Computed values

## NbO2 (space group P21/c), (100) surface
r2SCAN+rVV10 results
ionisation energy: 4.9 eV

## PmCu2BS4 (10-14) (space group P3121)
r²SCAN results
surface energy γ: 0.6 J/m2

## CsHo2Te3 (space group P-3m1)
r2SCAN, from the Fermi surface results
⟨ωp⟩: 2.78 eV

## MoB2S4 (space group P3m1)
the Wannier-Mott model (on r2SCAN's masses and permittivity) results
remark: by the Wannier-Mott model
computed exciton binding energy Eb accounted for in the optical band gap: 0.11 eV

## LuAP perovskite
r²SCAN results
K0: 221 GPa

## alpha-chromia, temperature: 600
Boltzmann equation in r2SCAN+U results
mean fractional linewidth ⟨Γ/ω⟩ at T = 600 K from the r2SCAN+U phonon Boltzmann equation: 1.08 %
relative contribution of phonon coherences to the lattice thermal conductivity at 600 K (BTE, r2SCAN+U): 1.49 %

## ZnGa2GeN4 (space group Pmc21)
r²SCAN results
r2SCAN Boltzmann-transport lattice thermal conductivity κl along the best-conducting direction at 300 K: 73.18 W/m-K

## NaCuS2 (space group C2/m)
r²SCAN results
computed band gap: 0.0 eV

## BaNi4O8 (space group P-3m1)
r2SCAN+U results
ρ: 4.85 g/cm3
formation energy with respect to competing phases: 79 meV atom⁻¹

## Sc15Sb17S48 (111) (space group P1)
r²SCAN results
remark: perhaps lowered by a distortion
surface energy γ: 0.5 J/m2

## CdMn4S5 (space group I4/m)
r2SCAN, quasi-harmonic to first order results
mean linear thermal expansion coefficient at 300 K from r2SCAN: 16.8 ppm/K
mean linear CTE (300–1000 K, r2SCAN): 17.5 ppm/K
thermodynamic Gruneisen parameter γth at T = 300 K from the r2SCAN meta-GGA: 1.92
constant-volume thermal pressure coefficient at 300 K from the r2SCAN functional: 4.15 MPa/K

## Mo6P5Te2 (space group R3m)
r2SCAN+D4 results
ρ: 7.55 g/cm3
formation energy with respect to competing phases: 39 meV atom⁻¹
DOS at the Fermi level: 0.37 per eV per atom

## W2GeSi3 (space group P4mm)
r²SCAN results
magnetization M: 0.0 μ_B/atom

## ZnThF6 (10-14) (space group R-3m)
r²SCAN results
surface energy γ: 0.3 J/m2

## PdAgAu2 (101) (space group P4/mmm)
r²SCAN results
electron work function: 4.8 eV

## ScHfTe3 (space group R-3)
r²SCAN results
signed spin polarisation of the current (majority +, minority −): 0.00 %
minimum plasma frequency over all directions: 1.65 eV
max. eigenvalue of the ωp tensor: 2.23 eV
ρ × λ: 39.8 10⁻¹⁶ Ω m²
product of bulk resistivity and mean free path along the most favourable axis: 34.1 10⁻¹⁶ Ω m²
ρλ figure of merit along the least favorable axis: 59.7 10⁻¹⁶ Ω m²

## monocalcium aluminate (space group R3)
r2SCAN, of the electrons alone, at long wavelengths results
birefringence: 0.036
optical refractive index: 1.466
measured: CaAl2O4 (P21/c): size of the birefringence 0.02 (single crystal, at 589 nm), refractive index 1.643 (at 589 nm)

## olivine lithium zinc bromide
r2SCAN+rVV10 results
shear modulus of elasticity: 7 GPa
Young modulus: 17 GPa

## TiW3Re2 (space group P-3m1)
r2SCAN, from the optical spectrum results
intraband plasma energy ħω_p: 5.17 eV

## BaCaCeO4 (space group Pmc21)
r²SCAN results
ρ: 5.46 g/cm3
atomization energy per atom: 6.06 eV per atom

## Ca2InS3 (10-11) (space group P-3m1)
r2SCAN+rVV10 results
surface energy γ: 0.4 J/m2

## KLa2Sc2Ru2As2O5 (103) (space group I4/mmm)
r²SCAN results
surface energy γ: 1.2 J/m2

## ZnSiSe3 (space group I-42d), wavelength: 355, thickness: 2000, diameter: 50, bias: 3, gap: HSE06, bands: semilocal
a photodiode's simulation (drift-diffusion, with HSE06's gap and AMSET on r2SCAN's bands) results
bandwidth (BW) as a photodiode: 4.65 GHz
quantum efficiency η at λ = 355 nm: 100 %
bandwidth-efficiency product (BEP): 4.65 GHz
saturation current density J_sat: 278.0 A/cm²

## Cu3Au3Sn4Si6P12 (space group R3m)
HSE06 results
volume: 19 Å³/atom